Formula & Symmetry & Case & experiment & Theory & Remark & Magnetic moment [μB/atom] \\
\hline
Fe2PtCo & I4/mmm & on the lattice of Fe2PtPd & - & GGA-PBEsol & - & 1.90 \\
ScMnWO$_{6}$ & C2/c & - & - & PBE+U & - & 0.44 \\
PtCrO2 & C2/m & +1.2% uniaxial strain along [001] & - & GGA-PBEsol & - & 0.00 \\
MnRhSb$_{6}$ & C2/m & - & - & r²SCAN & - & 0.25 \\
beta-Fe$_{2}$PO$_{5}$ & - & - & - & r²SCAN & - & 0.00 \\
TiVFe$_{2}$ & P4/mmm & +2% biaxial strain in the (001) plane & - & GGA-PBEsol & - & 0.17 \\
LiVTe$_{2}$ & R$\bar{3}$m & - & - & GGA-PBEsol & - & 0.51 \\
BaCrSb$_{2}$ & I4/mmm & - & - & GGA-PBE & - & 0.00 \\
VSe$_{2}$ & - & free-standing 2D crystal & - & rSCAN & - & 0.33 \\
szomolnokite (H$_{2}$FeSO$_{5}$) & C2/c & +0.75% shear strain between [100] and [010] & - & GGA-PBEsol & not the ground state & 0.44 \\
half-Heusler MnPtSb & - & - & saturation moment per atom = 1.38 μB (C1b, 0 K, slowly cooled from 850 C, ordered) & GGA-PBE & - & 1.35 \\
VTaO4 & Cmmm & at 20 GPa & - & PW91 & - & 0.33 \\
O3-NaVS2 & R-3m & - & - & DFT-LDA & - & 0.50 \\
Sr$_{2}$MoCrO$_{6}$ & P4/mmm & +2% biaxial strain in the (001) plane, other dimensions held & - & DFT-LDA & not the ground state & 0.21 \\
VSeTe & - & free-standing 2D crystal & - & HSE03 & - & 0.33 \\
W$_{2}$MoCo & Fm$\bar{3}$m & -0.8% uniaxial strain along [111] & - & GGA-PBEsol & - & 0.36 \\
BiCrO$_{3}$ & R32 & -1% uniaxial strain along [0001] & unstrained BiCrO3 (C2/c): saturation moment per atom = 0.01 μB (in a saturating field, approximate weak net moment of antiferromagnet, below 120 K) & PBE+U & - & 0.60 \\
Y$_{2}$CoAg & P4/mmm & on the lattice of Ca2CoAg & - & r²SCAN & - & 0.18 \\
CaNi$_{2}$Ga$_{9}$ & P6/mmm & - & - & GGA-PBE & - & 0.00 \\
rutile-type NiF$_{2}$ & - & +1.6% uniaxial strain along [110] & - & mBJ & - & 0.00 \\
Li$_{2}$TaOsO$_{6}$ & R3 & - & - & PW91 & - & 0.27 \\
Lu$_{3}$Mn$_{3}$Ga$_{2}$Si & P$\bar{6}$ & spins ferromagnetic & - & GGA-PBEsol & - & 0.84 \\
MnVN2 & R-3m & - & - & r²SCAN & - & 1.11 \\
Lu$_{5}$Mn$_{6}$Co$_{13}$ & R$\bar{3}$m & - & - & GGA-PBE & - & 0.99 \\